First-principles data

formula; symmetry; case; functional; remark; maximum zone-center phonon frequency (no LO-TO splitting) [cm⁻¹]
Ga5AlAs2Sb4; P3m1, #156; at the lattice parameters of Ga5AlP2Sb4; r2SCAN; without LO-TO splitting; 347
Zn3Se2Te; C222, #21; -; Stillinger-Weber (force field); without LO-TO splitting; 321
K2SeSO5; P1, #1; -; HSE06; without LO-TO splitting; 1148
Pb4CdSTe4; R3m, #160; +3.6% [11-20]/[1-100] shear strain; r2SCAN; without LO-TO splitting; 194
AsSBr; P21/m, #11; -; PBEsol+D3(BJ); without LO-TO splitting; 333
YCo2P2; I4/mmm, #139; (100) in-plane biaxial strain of -2.4%, no out-of-plane cell relaxation; HSE06; without LO-TO splitting; 466
TiPt2SSe5; P3m1, #156; -; GFN1-xTB (tight binding); "doubtful: it relaxed to a cell whose proportions differ from the given one's by over 8%; without LO-TO splitting"; 265
Zr2MoRh; Fm-3m, #225; -; PET-OMAD-S (machine-learned potential); without LO-TO splitting; 196